Calculated properties

At the DFT-r2SCAN level, cubic TiCrMnIr [F-43m] shows a 5d orbital population per Ir atom (occupied states) of 8.0 and a centroid of the occupied Ir 5d PDOS (EF = 0) of -3.61 eV.
According to r2SCAN+rVV10, KHC5O4S2 [P21/c] has a 2p orbital population per O atom (occupied states) of 4.6, a mean energy of the filled oxygen 2p states measured from the valence band edge of -5.10 eV, a 3p orbital population per S atom (occupied states) of 3.7 and a mean energy of the filled sulfur 3p states measured from the valence band edge of -4.79 eV.
At the r2SCAN+rVV10 level, orthorhombic Sr6Au2Zn [Fmmm] shows a 5d orbital population per Au atom (occupied states) of 9.9, a centroid of the occupied Au 5d PDOS (EF = 0) of -4.55 eV, a 3d orbital population per Zn atom (occupied states) of 10 and a centroid of the occupied Zn 3d PDOS (EF = 0) of -7.18 eV.
At the DFT-r2SCAN level, hexagonal NbRhZn [P-62m] shows a 4d orbital population per Nb atom (occupied states) of 4.4, a centroid of the occupied Nb 4d PDOS (EF = 0) of -2.28 eV, a 4d orbital population per Rh atom (occupied states) of 8.4, a centroid of the occupied Rh 4d PDOS (EF = 0) of -2.85 eV, a 3d orbital population per Zn atom (occupied states) of 9.9 and a centroid of the occupied Zn 3d PDOS (EF = 0) of -7.26 eV.
According to DFT-r2SCAN, tetragonal V5W4Pd [P4/mmm] has a 3d orbital population per V atom (occupied states) of 3.9, a centroid of the occupied V 3d PDOS (EF = 0) of -1.77 eV, a 5d orbital population per W atom (occupied states) of 5.1, a centroid of the occupied W 5d PDOS (EF = 0) of -2.30 eV, a 4d orbital population per Pd atom (occupied states) of 9.2 and a centroid of the occupied Pd 4d PDOS (EF = 0) of -3.96 eV.
At the DFT-r2SCAN level, orthorhombic MnFeAl12 [Amm2] shows a 3d orbital population per Mn atom (occupied states) of 6.3, a centroid of the occupied Mn 3d PDOS (EF = 0) of -1.75 eV, a 3d orbital population per Fe atom (occupied states) of 7.2, a centroid of the occupied Fe 3d PDOS (EF = 0) of -1.89 eV, a 3p orbital population per Al atom (occupied states) of 2.1 and a centroid of the occupied Al 3p PDOS (EF = 0) of -4.37 eV.
According to r2SCAN+rVV10, monoclinic C10H12Cl2N2Si [C2/c] has a 2p orbital population per N atom (occupied states) of 3.5, a mean energy of the filled nitrogen 2p states measured from the valence band edge of -5.11 eV, a 1s orbital population per H atom (occupied states) of 0.8, a mean energy of the filled hydrogen 1s states measured from the valence band edge of -4.83 eV, a 3p orbital population per Si atom (occupied states) of 1.8 and a mean energy of the filled silicon 3p states measured from the valence band edge of -3.27 eV.
At the DFT-r2SCAN level, HfPt6Sn [P4/mmm] shows a 5d orbital population per Hf atom (occupied states) of 2.9, a centroid of the occupied Hf 5d PDOS (EF = 0) of -4.10 eV, a 5d orbital population per Pt atom (occupied states) of 9.0, a centroid of the occupied Pt 5d PDOS (EF = 0) of -3.66 eV, a 5s orbital population per Sn atom (occupied states) of 1.4 and a centroid of the occupied Sn 5s PDOS (EF = 0) of -8.36 eV.
According to r2SCAN+U, EuMn2O3 [P-3m1] has a 5d orbital population per Eu atom (occupied states) of 1.2, a centroid of the occupied Eu 5d PDOS (EF = 0) of -4.77 eV, a 4f orbital population per Eu atom (occupied states) of 6.8, a centroid of the occupied Eu 4f PDOS (EF = 0) of -0.42 eV, a 3d orbital population per Mn atom (occupied states) of 5.2 and a centroid of the occupied Mn 3d PDOS (EF = 0) of -4.35 eV.
At the r2SCAN+U+rVV10 level, dittmarite-type NH4NiPO4·H2O shows a 2p orbital population per N atom (occupied states) of 4.2, a mean energy of the filled nitrogen 2p states measured from the valence band edge of -7.39 eV, a 1s orbital population per H atom (occupied states) of 0.4, a mean energy of the filled hydrogen 1s states measured from the valence band edge of -7.62 eV, a 3d orbital population per Ni atom (occupied states) of 8.2 and a mean energy of the filled nickel 3d states measured from the valence band edge of -2.20 eV.
At the DFT-r2SCAN level, cubic Ba2RuNbO6 [Fm-3m] shows a 5p orbital population per Ba atom (occupied states) of 5.9, a centroid of the occupied Ba 5p PDOS (EF = 0) of -12.40 eV, a 4d orbital population per Ru atom (occupied states) of 6.2, a centroid of the occupied Ru 4d PDOS (EF = 0) of -2.93 eV, a 4d orbital population per Nb atom (occupied states) of 2.7 and a centroid of the occupied Nb 4d PDOS (EF = 0) of -5.37 eV.
According to DFT-r2SCAN, L12 ZrPt3 [Pm-3m] has a 4d orbital population per Zr atom (occupied states) of 2.9, a centroid of the occupied Zr 4d PDOS (EF = 0) of -4.68 eV, a 5d orbital population per Pt atom (occupied states) of 9.0 and a centroid of the occupied Pt 5d PDOS (EF = 0) of -4.49 eV.